tetragonal Ti5Ni4In (space group #83) was studied in r²SCAN, where its formation energy equals -0.4 eV per atom.